At the LDA level, SnSi5C6 (P3m1, No. 156) (uniaxial strain ε = +1.5% along [11-20]) shows a lattice constant a of 3.147 Å, a lattice constant c of 15.49 Å, a density of 4.100 g/cm³, a mean distance to the nearest neighbour of 1.891 Å, a shortest distance from Si to its first shell of neighbours of 1.843 Å and a longest distance from Si to its first shell of neighbours of 1.931 Å.